Computed values

Task: estimate the HSE06 ΔSCF on r²SCAN+rVV10 geometries result for a C atom (in C6H16MoN3; bonded to N and 3 C) of the adsorbed product of the step O-Mo(NtBu)2(NMe2)* → O-Mo(NtBu)(NMe2)(NH)* + Me2C=CH2 (earlier: Mo(NtBu)2(NMe2)2 binds at O-H and loses NMe2 as HNMe2) on (101)-oriented α-cristobalite SiO2 with a single-silanol surface concentration of 4.9 × 10¹⁴ cm⁻² (adsorbate coverage of 0.61 per nm²) (remark: its lab check passed, but had no case like this; the product may have lower forms).
Answer: core-level C 1s binding energy (from the vacuum level of the adsorbate-free surface, calibrated to one measured line) 291.73 eV

Q: What does r²SCAN ΔSCF on r²SCAN+rVV10 geometries give for a C atom (bonded to 2 H, N and C; one of 8 alike) of gaseous tetrakis(diethylamido)hafnium (Hf(NEt2)4) (isolated molecule) (remark: its lab check passed, but lacked some of these elements)?
A: The core-level C 1s binding energy (from the vacuum level, calibrated to one measured line) is 290.60 eV, the core-level C 1s binding-energy shift (relative to C bonded to 4 H in gaseous CH4) is -0.24 eV, the initial-state part of the C 1s shift (relative to C bonded to 4 H in gaseous CH4) is 1.03 eV and the final-state (screening) part of the C 1s shift (relative to C bonded to 4 H in gaseous CH4) is -1.27 eV.

Q: What does r²SCAN ΔSCF on r²SCAN+rVV10 geometries give for a C atom (bonded to 2 H, O and C) of intact adsorbed BuOH on TiN(100) (clean surface) (adsorbate coverage of 0.86 per nm²) (remark: its lab check passed, but had no case like this; the hole is probably overscreened in this small cell)?
A: The core-level C 1s binding energy (from the Fermi level, calibrated to one measured line) is 287.99 eV.

Q: What does PBEsol ΔSCF on r²SCAN+rVV10 geometries give for a C atom (bonded to H and 2 N, and to 2 W of the surface) of intact adsorbed 1,2,4-triazole on pristine tungsten (110) substrate (adsorbate coverage of 0.88 per nm²) (remark: its lab check passed, but had no case like this)?
A: The core-level C 1s binding energy (from the Fermi level, calibrated to one measured line) is 286.10 eV.